With r2SCAN, we obtain for AlZr4N3 (space group P63/mmc) a small-sphere absorption in water over the 400–700 nm range of 20 μm²/μm³ and a small-sphere absorption in water over the 700–1350 nm range of 3.9 μm²/μm³.

Calculations on BaPt2SnBi (space group P21/m) with r²SCAN+rVV10 yield a small-sphere absorption in water over the 400–700 nm range of 23 μm²/μm³ and a small-sphere absorption in water over the 700–1350 nm range of 6.4 μm²/μm³.

With r2SCAN, we obtain for Y3Sn7 (space group Cmmm) a small-sphere absorption in water over the 400–700 nm range of 13 μm²/μm³ and a small-sphere absorption in water over the 700–1350 nm range of 3.7 μm²/μm³.

With r2SCAN, we obtain for La2YIr9 (space group R-3m) a small-sphere absorption in water over the 400–700 nm range of 11 μm²/μm³ and a small-sphere absorption in water over the 700–1350 nm range of 3.3 μm²/μm³.

With r2SCAN, we obtain for Y3Mg3ZnGa2 (space group P-62m) a small-sphere absorption in water over the 400–700 nm range of 18 μm²/μm³ and a small-sphere absorption in water over the 700–1350 nm range of 4.9 μm²/μm³.

With r2SCAN, we obtain for Sr3InGaSn2 (space group Imm2) a small-sphere absorption in water over the 400–700 nm range of 12 μm²/μm³ and a small-sphere absorption in water over the 700–1350 nm range of 4.4 μm²/μm³.

With r2SCAN, we obtain for Sc3N2 (space group P-3m1) a small-sphere absorption in water over the 400–700 nm range of 29 μm²/μm³ and a small-sphere absorption in water over the 700–1350 nm range of 8.6 μm²/μm³.

Calculations on Hf5PdSn3 (space group P63/mcm) with r2SCAN yield a small-sphere absorption in water over the 400–700 nm range of 15 μm²/μm³ and a small-sphere absorption in water over the 700–1350 nm range of 5.8 μm²/μm³.

Calculations on BaAgAl6 (space group P4/mmm) with r2SCAN yield a small-sphere absorption in water over the 400–700 nm range of 9.6 μm²/μm³ and a small-sphere absorption in water over the 700–1350 nm range of 5.7 μm²/μm³.

With r2SCAN, we obtain for ScOsB2 (space group Pnma) a small-sphere absorption in water over the 400–700 nm range of 12 μm²/μm³ and a small-sphere absorption in water over the 700–1350 nm range of 3.8 μm²/μm³.

Calculations on HfPdSb (space group Pnma) with r2SCAN yield a small-sphere absorption in water over the 400–700 nm range of 13 μm²/μm³ and a small-sphere absorption in water over the 700–1350 nm range of 5.2 μm²/μm³.

Calculations on CaNi6Si4 (space group P-6m2) with r2SCAN yield a small-sphere absorption in water over the 400–700 nm range of 19 μm²/μm³ and a small-sphere absorption in water over the 700–1350 nm range of 6.9 μm²/μm³.

Calculations on Ir2HfSi (space group Cmcm) with r2SCAN yield a small-sphere absorption in water over the 400–700 nm range of 11 μm²/μm³ and a small-sphere absorption in water over the 700–1350 nm range of 6.1 μm²/μm³.

Calculations on Mg2Co5GaB2 (space group P4/mbm) with r2SCAN yield a small-sphere absorption in water over the 400–700 nm range of 19 μm²/μm³ and a small-sphere absorption in water over the 700–1350 nm range of 6.4 μm²/μm³.

Calculations on Ni3Ir (space group P63/mmc) with r2SCAN yield a small-sphere absorption in water over the 400–700 nm range of 11 μm²/μm³ and a small-sphere absorption in water over the 700–1350 nm range of 3.1 μm²/μm³.

With r2SCAN, we obtain for Au6Al2Sn (space group C2/m) a small-sphere absorption in water over the 400–700 nm range of 16 μm²/μm³ and a small-sphere absorption in water over the 700–1350 nm range of 2.6 μm²/μm³.